polar Pca2₁ phase of HfO2 with 12.5 cat.% Eu and compensating vacancies on 3.12% of O sites, zero external stress, one Hf28Eu4O62 SQS supercell, one domain, index 1 for the long axis and 3 for the polar axis, pointing along P relative to fluorite / LDA (remark: not checked against measurements) / piezo coefficient d33: -2.0 pm/V / piezo coefficient d31: 2.6 pm/V / piezo coefficient d32: -2.9 pm/V / piezo coefficient d15: 5.3 pm/V / piezo coefficient d24: 10.4 pm/V / film piezoelectric modulus d33,f under substrate clamping, along c: -2.22 pm/V
wurtzite ZnO with a Mg cation site fraction of 50% and every dopant column along c fully occupied, Zn24Mg24O48 supercell, zero stress, monodomain / r2SCAN (remark: the same calculation in r2SCAN+rVV10 missed its lab check) / piezo coefficient d33: 15.4 pm/V / piezo coefficient d31: -6.9 pm/V / piezo coefficient d15: -9.5 pm/V / film piezoelectric modulus d33,f under substrate clamping, along c: 7.82 pm/V
wurtzite GaN with Fe on 8.33% of the cation sites, stress-free, one quasi-random Ga44Fe4N48 cell, single domain / PBEsol (remark: the same calculation in r2SCAN+rVV10 missed its lab check; the gap is narrow, which makes responses unsure) / piezo coefficient d33: 2.9 pm/V / piezo coefficient d31: -1.5 pm/V / piezo coefficient d15: -3.1 pm/V / film piezoelectric modulus d33,f under substrate clamping, along c: 2.03 pm/V
La,F-codoped polar orthorhombic ZrO2 (Pca2₁) with La on 3.12% of cation sites and F on 1.56% of anion sites, zero external stress, one Zr31LaO63F SQS supercell, one domain, index 1 for the long axis and 3 for the polar axis, pointing along P relative to fluorite / r2SCAN (remark: not checked against measurements) / piezo coefficient d33: -2.1 pm/V / piezo coefficient d31: -4.4 pm/V / piezo coefficient d32: -2.7 pm/V / piezo coefficient d15: -4.1 pm/V / piezo coefficient d24: 8.9 pm/V / film piezoelectric modulus d33,f under substrate clamping, along c: -4.21 pm/V
polar orthorhombic (Pca21) Hf0.5Zr0.5O2 with Ce on 9.38% of the cation sites, stress-free, one quasi-random Zr15Hf14Ce3O64 cell, single domain, axis 1 the long one and 3 along the polarization as counted from fluorite / PBEsol (remark: not checked against measurements) / piezo coefficient d33: -2.8 pm/V / piezo coefficient d31: -2.0 pm/V / piezo coefficient d32: -2.1 pm/V / piezo coefficient d15: -2.2 pm/V / piezo coefficient d24: 9.2 pm/V / film piezoelectric modulus d33,f under substrate clamping, along c: -4.22 pm/V
wurtzite-type AlN with zinc substituted on 12.5% and titanium on 12.5% of the cation sites, zero external stress, random alloy modelled by one Al36Zn6Ti6N48 SQS, no domain walls / PBEsol (remark: the same calculation in r2SCAN+rVV10 missed its lab check) / piezo coefficient d33: 9.9 pm/V / piezo coefficient d31: -3.8 pm/V / piezo coefficient d15: -2.9 pm/V / film piezoelectric modulus d33,f under substrate clamping, along c: 6.61 pm/V
wurtzite GaN doped with 8.33% Sc on the cation sites, zero external stress, random alloy modelled by one Ga44Sc4N48 SQS, no domain walls / HSE06 (remark: the same calculation in r2SCAN+rVV10 missed its lab check) / piezo coefficient d33: 3.8 pm/V / piezo coefficient d31: -1.8 pm/V / piezo coefficient d15: -3.0 pm/V / film piezoelectric modulus d33,f under substrate clamping, along c: 2.73 pm/V
polar orthorhombic (Pca21) Hf0.5Zr0.5O2 with Gd on 18.8% of the cation sites and compensating vacancies on 4.69% of the O sites, stress-free, one quasi-random Hf13Zr13Gd6O61 cell, single domain, axis 1 the long one and 3 along the polarization as counted from fluorite / HSE06 (remark: not checked against measurements; the polar phase is strongly distorted; a more distorted form of the stress-free polar phase is lower) / piezo coefficient d33: -0.7 pm/V / piezo coefficient d31: 0.5 pm/V / piezo coefficient d32: -1.1 pm/V / piezo coefficient d15: -0.2 pm/V / piezo coefficient d24: 9.2 pm/V / film piezoelectric modulus d33,f under substrate clamping, along c: -0.95 pm/V
wurtzite AlN with Ge on 12.5% of the cation sites and compensating vacancies on 4.17% of the cation sites, stress-free, one quasi-random Al40Ge6N48 cell, single domain / r2SCAN (remark: the same calculation in r2SCAN+rVV10 missed its lab check) / piezo coefficient d33: 5.0 pm/V / piezo coefficient d31: -2.0 pm/V / piezo coefficient d15: -2.8 pm/V / film piezoelectric modulus d33,f under substrate clamping, along c: 3.96 pm/V
polar orthorhombic (space group No. 29) HfO2 with Sn on 3.12% of cation sites and uncompensated V_O on 1.56% of the O sublattice, zero external stress, one Hf31SnO63 SQS supercell, one domain, index 1 for the long axis and 3 for the polar axis, pointing along P relative to fluorite / HSE06 (remark: not checked against measurements) / piezo coefficient d33: -1.3 pm/V / piezo coefficient d31: -4.2 pm/V / piezo coefficient d32: -1.9 pm/V / piezo coefficient d15: -4.2 pm/V / piezo coefficient d24: 5.7 pm/V / film piezoelectric modulus d33,f under substrate clamping, along c: -2.98 pm/V
substoichiometric polar Pca2_1 Hf0.75Zr0.25O2 with uncompensated oxygen vacancies occupying 4.69% of the O sublattice, zero external stress, one Hf24Zr8O61 SQS supercell, one domain, index 1 for the long axis and 3 for the polar axis, pointing along P relative to fluorite / LDA (remark: not checked against measurements) / piezo coefficient d33: -4.5 pm/V / piezo coefficient d31: -0.1 pm/V / piezo coefficient d32: -1.9 pm/V / piezo coefficient d15: -1.1 pm/V / piezo coefficient d24: 8.0 pm/V / film piezoelectric modulus d33,f under substrate clamping, along c: -5.29 pm/V
polar Pca2₁ phase of Hf0.5Zr0.5O2 with 18.8 cat.% Bi and compensating vacancies on 4.69% of O sites, zero external stress, one Hf13Zr13Bi6O61 SQS supercell, one domain, index 1 for the long axis and 3 for the polar axis, pointing along P relative to fluorite / HSE06 (remark: not checked against measurements; uncertain, as one strain is very soft) / piezo coefficient d33: 1.4 pm/V / piezo coefficient d31: -1.1 pm/V / piezo coefficient d32: -5.5 pm/V / piezo coefficient d15: -1.1 pm/V / piezo coefficient d24: 7.8 pm/V
wurtzite Al0.83Sc0.17N with compensating vacancies on 4.17% of the cation sites and compensating vacancies on 4.17% of the N sites, stress-free, one quasi-random Al38Sc8N46 cell, single domain / r2SCAN+rVV10 / piezo coefficient d33: 16.1 pm/V / piezo coefficient d31: -5.8 pm/V / piezo coefficient d15: -2.8 pm/V / film piezoelectric modulus d33,f under substrate clamping, along c: 10.13 pm/V
polar orthorhombic (Pca21) Hf0.5Zr0.5O2 with Sc on 6.25% of the cation sites, compensating vacancies on 1.56% of the O sites and uncompensated vacancies on 3.12% of the O sites, stress-free, one quasi-random Hf15Zr15Sc2O61 cell, single domain, axis 1 the long one and 3 along the polarization as counted from fluorite / r2SCAN+rVV10 (remark: not checked against measurements) / piezo coefficient d33: -3.3 pm/V / piezo coefficient d31: -1.7 pm/V / piezo coefficient d32: -2.2 pm/V / piezo coefficient d15: -2.3 pm/V / piezo coefficient d24: 7.5 pm/V / film piezoelectric modulus d33,f under substrate clamping, along c: -4.53 pm/V
wurtzite-type AlN with gallium substituted on 4.17% and lanthanum on 4.17% of the cation sites, zero external stress, random alloy modelled by one Al44Ga2La2N48 SQS, no domain walls / LDA (remark: the same calculation in r2SCAN+rVV10 missed its lab check) / piezo coefficient d33: 6.5 pm/V / piezo coefficient d31: -2.8 pm/V / piezo coefficient d15: -4.8 pm/V / film piezoelectric modulus d33,f under substrate clamping, along c: 4.68 pm/V
wurtzite-type AlN with indium substituted on 12.5% and gadolinium on 12.5% of the cation sites, zero external stress, random alloy modelled by one Al36In6Gd6N48 SQS, no domain walls / HSE06 (remark: the same calculation in r2SCAN+rVV10 missed its lab check) / piezo coefficient d33: 8.1 pm/V / piezo coefficient d31: -3.6 pm/V / piezo coefficient d15: -4.5 pm/V / film piezoelectric modulus d33,f under substrate clamping, along c: 5.35 pm/V